Calculated properties

r2SCAN meta-GGA run on ZnCdTe2 (P-4m2, #115), +2% [110] uniaxial strain finished: mean atomic volume = 32 Å³ per atom
PBEsol+D3(BJ) run on Al3NO7 (R3m, #160) finished: mean atomic volume = 10 Å³ per atom
PET-MAD-S 1.6 (machine-learned potential) run on AlIn4N4Sb (R3m, #160) finished: mean atomic volume = 18 Å³ per atom
MACE-MPA-0 (machine-learned potential) run on BiTi2Sb3 (Fmm2, #42) finished: mean atomic volume = 22 Å³ per atom
DFT (PBEsol) run on Sr5PbTe6 (P-31m) finished: mean atomic volume = 36 Å³ per atom
r2SCAN meta-GGA run on NbLa2LiO6 (P2_1/c, #14), (001) in-plane biaxial strain of -1.2% finished: mean atomic volume = 13 Å³ per atom
r2SCAN meta-GGA run on CuZn2Au9 (Cmmm, #65) finished: mean atomic volume = 16 Å³ per atom
PET-OMAD-S (machine-learned potential) run on AlAsS2 (P2/c, #13) finished: mean atomic volume = 19 Å³ per atom